According to CCSD(T)//ωB97X-D3(BJ), H⁺ fragment ion production via e⁻ + FeH2 → FeH + H⁺ + 2e⁻ in the gas phase (remark: not checked against measurements; spin-contaminated) has a thermochemical threshold energy at 0 K of 16.60 eV.

At the ωB97M-V//ωB97X-D3(BJ) level, the dipolar dissociation (DD) channel e⁻ + CH2I2 → H⁻ + [CHI2]⁺ + e⁻ (gas phase) (remark: not checked against measurements) shows a thermochemical threshold energy at 0 K of 11.16 eV.

At the PBE0-D3(BJ)//ωB97X-D3(BJ) level, the gas-phase dissociative ionization e⁻ + Zr(NH2)2(NMe2)2 → Zr(NH2)(NMe2)2 + NH2⁺ + 2 e⁻ (remark: not checked against measurements) shows a thermochemical threshold energy at 0 K of 15.18 eV.

At the r2SCAN-D4//ωB97X-D3(BJ) level, the gas-phase ion-pair formation e⁻ + Mo(vinyl)F5 → Mo(vinyl)F4⁺ + F⁻ + e⁻ (remark: not checked against measurements) shows a thermochemical threshold energy at 0 K of 9.02 eV.

At the ωB97M-V//ωB97X-D3(BJ) level, the NH2⁻ + SnF3 fragmentation channel in DEA to gaseous SnF3(NH2) (remark: not checked against measurements) shows a thermochemical threshold energy at 0 K of 2.43 eV.

At the CCSD(T)//ωB97X-D3(BJ) level, the gas-phase dissociative electron attachment e⁻ + PtS → Pt⁻ + S (remark: not checked against measurements; includes a large, rough spin-orbit shift) shows a thermochemical threshold energy at 0 K of 1.87 eV.

According to ωB97M-V//ωB97X-D3(BJ), the reaction TeH(SiH3)(g) + e⁻ → TeH⁻(g) + SiH3⁺(g) + e⁻ (remark: not checked against measurements) has a thermochemical threshold energy at 0 K of 8.63 eV.

At the B2GP-PLYP-D3(BJ)//ωB97X-D3(BJ) level, H-atom loss on electron ionization of gaseous C3H6 (products: CH3CCH2⁺ + H + 2 e⁻) (parent molecule: propene) (remark: this method's mean absolute error is over its lab check's limit) shows a thermochemical threshold energy at 0 K of 11.96 eV.

At the r2SCAN-D4//ωB97X-D3(BJ) level, the gas-phase ion-pair formation e⁻ + MoCpH(CO) → MoCp(CO)⁺ + H⁻ + e⁻ (remark: not checked against measurements) shows a thermochemical threshold energy at 0 K of 8.45 eV.

According to r2SCAN-D4//ωB97X-D3(BJ), O-atom loss on electron ionization of gaseous TaOCl (products: TaCl⁺ + O + 2 e⁻) (remark: not checked against measurements; a ground state's spin is unsure; lacks the spin-orbit correction) has a thermochemical threshold energy at 0 K of 15.45 eV.

At the PBE0-D3(BJ)//ωB97X-D3(BJ) level, the gas-phase ion-pair formation e⁻ + WO2F → WO2⁺ + F⁻ + e⁻ (remark: not checked against measurements) shows a thermochemical threshold energy at 0 K of 11.69 eV.

According to B2GP-PLYP-D3(BJ)//ωB97X-D3(BJ), the gas-phase dissociative electron attachment e⁻ + AsH2(SiMe3) → AsH2⁻ + SiMe3 (remark: not checked against measurements) has a thermochemical threshold energy at 0 K of 1.81 eV.

According to ωB97M-V//ωB97X-D3(BJ), the gas-phase dissociative electron attachment e⁻ + HfCl3(NHtBu) → HfCl3⁻ + NHtBu (remark: not checked against measurements) has a thermochemical threshold energy at 0 K of 3.23 eV.

At the r2SCAN-D4//ωB97X-D3(BJ) level, the gas-phase dissociative electron attachment e⁻ + ZnMe(OSiH3) → ZnMe⁻ + SiH3O (remark: not checked against measurements) shows a thermochemical threshold energy at 0 K of 3.77 eV.

At the CCSD(T)//ωB97X-D3(BJ) level, the gas-phase dissociative electron attachment e⁻ + Al(nBu)Cl2 → AlCl2 + nBu⁻ (remark: not checked against measurements) shows a thermochemical threshold energy at 0 K of 3.43 eV.

At the CCSD(T)//ωB97X-D3(BJ) level, dissociative electron attachment to gas-phase PtOCl2 yielding Cl⁻ and PtOCl (remark: not checked against measurements; a ground state's spin is unsure) shows a thermochemical threshold energy at 0 K of -1.56 eV.